DFT results

According to optB86b-vdW on r2SCAN geometries, dissolved Ga in V2N (P-31m) (rich limits set by the pure elements or spontaneous vacancies, ignoring other compounds) (remark: the same calculation in r2SCAN missed its lab check) has an activation energy for V-vacancy-mediated diffusion at equilibrium under V-rich conditions, referenced to the most stable site of 5.24 eV and an equilibrium E_a for V-vacancy-assisted diffusion from the ground-state site, N-rich of 3.59 eV.